Computed values

According to PBEsol+DMFT, Cs2NbI6 in Fm-3m (-1.2% biaxial strain in the (110) plane) has a largest lasting moment of a d shell in the paramagnet of 0.994 μB and a largest instantaneous moment of a d shell of 1.754 μB.